DFT results

formula; space group; functional; remark; net spin moment [μB/atom]
Cs3AsCl6; R-3c, No. 167; r2SCAN+rVV10; -; 0.00
Al(OH)F2·H2O; Cmc21; r2SCAN+rVV10; -; 0.00
HgNiF5; C2/m, No. 12; r2SCAN+U; -; 0.00
KRu2P2; I4/mmm; r2SCAN+rVV10; -; 0.00
Gd2NiSi2; Amm2, No. 38; r2SCAN meta-GGA; -; 3.00
HfRh3B; Pm-3m, No. 221; r2SCAN meta-GGA; -; 0.00
VMo2N3; P-62m, No. 189; r2SCAN meta-GGA; -; 0.00
Sr2HfTiO6; R32; r2SCAN meta-GGA; -; 0.00
HgCrF6; R-3, No. 148; GGA-PBE; -; 0.00
LaNiIrAs2; P4/nmm, No. 129; r2SCAN meta-GGA; -; 0.00
Cs4BiH; Cmc2_1, No. 36; r2SCAN+rVV10; -; 0.00
triclinic K2Mo4O13; -; r2SCAN meta-GGA; -; 0.00
Ta3PdH3; P4/mmm, No. 123; GGA-PBE; -; 0.00
Li2CoGe; F-43m, No. 216; r2SCAN meta-GGA; -; 0.00
Fe5Sc3O12; Ia-3d, No. 230; r2SCAN+U; the magnetic order is undecided; 0.25
Y3PdAg2Al3; P-62m, No. 189; r2SCAN meta-GGA; -; 0.00
Rb2CoPdCl6; Fm-3m, No. 225; r2SCAN+U+rVV10; -; 0.10
MnCrVO4; Imma, No. 74; r2SCAN+U; the magnetic order is undecided; 0.14
CoO; R-3m; r2SCAN+U; the magnetic order is undecided; 1.28
CaBiF6; P4_2/m, No. 84; GGA-PBEsol; -; 0.00
Pb2NiMoO6; Fm-3m; r2SCAN+rVV10; -; 0.00
Ca4Fe2Al2O11; C2, No. 5; r2SCAN meta-GGA; -; 0.00
Na4Al2Si4O12(O2); Fmm2, No. 42; r2SCAN meta-GGA; -; 0.00
lithium gallium oxide; P4_12_12, No. 92; GGA-PBEsol; -; 0.00
K2MoF6; C2/m, No. 12; r2SCAN+U; the magnetic order is undecided; 0.22
lithium orthotantalate; P2/c, No. 13; GGA-PBE; -; 0.00
LiZn2AlTe4; I-4, No. 82; HSEsol; -; 0.00
Ba3MnS5; P6_3/m, No. 176; r2SCAN meta-GGA; -; 0.00
Ba2LaBiO6; Fm-3m, No. 225; r2SCANh; -; 0.00
LiPt3Al5Sn; P3m1; r2SCAN meta-GGA; -; 0.00
RbYMnF6; F-43m; r2SCAN+U; -; 0.00
Pd2PbBi; Cm, No. 8; r2SCAN meta-GGA; -; 0.00